Simulation summary

## Sn$_{5}$As$_{6}$ in R$\bar{3}$m, #166
r2SCAN results
net spin moment: 0.00 μ_B/atom

## Ba5Nb4O15 in P-3m1
HSE06 results
calculated VBM–CBM gap: 4.25 eV
observed: band gap 3.85 eV (layered perovskite)

## RuBe$_{3}$AlB in R3m, #160, temperature: 300, grain: 20
r2SCAN+rVV10 results
lattice contribution to the thermal conductivity at 300 K, maximized over direction (Boltzmann equation, r2SCAN functional): 32.72 W/mK
average LTC at 300 K excluding isotope scattering, from r2SCAN Boltzmann transport calculations: 32.39 W/mK
r2SCAN BTE 4ph share of heat-carrying phonon scattering at T = 300 K: 2.2 %
Λ at κ$_{cum}$/κ$_{L}$ = 0.5 (r2SCAN phonon BTE, 300 K): 71.1 nm
lattice thermal conductivity along the a axis at 300 K from the Boltzmann transport equation with r2SCAN: 28.14 W/mK
phonon thermal conductivity along b at 300 K from r²SCAN Boltzmann transport calculations: 28.14 W/mK

## NbWO$_{5}$ in C2/c, #15
r2SCAN+U with the gap of HSE06, with independent particles results
imaginary part of the film's refractive index at 365 nm: 1.03
film RI at 365 nm: 3.09